Calculated properties

Within SevenNet-l3i5 (machine-learned potential), Cu6ZnO8 in Fm-3m, no. 225 (uniaxial strain ε = -0.5% along [111]) is found to have an atomic volume of 13 Å³/atom.
Pt3Ag5 in Cmmm, no. 65 was studied in DFT (PBEsol), where its atomic volume equals 16 Å³/atom.
LuSiO in R-3m, no. 166 was studied in SevenNet-0 (machine-learned potential), where its atomic volume equals 16 Å³/atom.
Mg2TlAl2 in P2/m, no. 10 was studied in HSEsol+SOC, where its atomic volume equals 20 Å³/atom.
Within PBEsol+D3(BJ), LaCuAuSn2 in I-4m2, no. 119 is found to have an atomic volume of 22 Å³/atom.
CsTlIn2Cl4 in P2/m was studied in PET-OMat-S (machine-learned potential), where its atomic volume equals 37 Å³/atom.
Within r2SCAN meta-GGA, FePd2Zn in I4/mmm (spins parallel) is found to have an atomic volume of 14 Å³/atom.
CaZnSi in P-6m2, no. 187 was studied in SCAN+rVV10, where its atomic volume equals 21 Å³/atom.
Within DFT (PBEsol), Co5CuTi6 in Cmmm, no. 65 ((100)-plane biaxial strain: +1%) is found to have an atomic volume of 13 Å³/atom.
Within r2SCAN meta-GGA, Cd5Hg2Te7 in R3m, no. 160 is found to have an atomic volume of 35 Å³/atom.
Ca3La6BC2Ge3 in C2/m, no. 12 was studied in MACE-MPA-0 (machine-learned potential), where its atomic volume equals 26 Å³/atom.
Within r2SCAN meta-GGA, Fe3Zn in R-3m (spins ferromagnetic) is found to have an atomic volume of 12 Å³/atom.